| Formula | Space group | Functional | Remark | Result |
|---|---|---|---|---|
| rubidium scandium oxide (Rb9Sc8O16) | Cmmm | r2SCAN+rVV10 | - | E_form -2.84 eV/atom |
| calcium nitride (CaN8) | Im-3m | HSE06 | - | computed electronic band gap 0.00 eV |
| NaSrPaZrO6 | Pc | r2SCAN | - | density 6.12 g/cm³; energy above the lowest-energy combination of other phases 54 meV atom⁻¹; atomisation energy per atom 6.62 eV/atom |
| CdSb2O6 | P42/mnm | r2SCAN+rVV10 | - | computed minimum direct energy gap 1.12 eV |
| ReTa6La4Rb4SbO28(001) | Cm | r2SCAN | - | surface energy 0.28 J/m^2 |
| tungsten rhenium aluminum boride (WReAl2B2) | Amm2 | r2SCAN | - | magnetization M 0.00 μB/atom |
| TeO2F2 | P21/c | r2SCAN+D4 | - | density 5.24 g/cm³ |
| rubidium holmium iodide (Rb3Ho2I9) | P63/m | r2SCAN+rVV10 | 4f moments left out | magnetization M 0.00 μB/atom |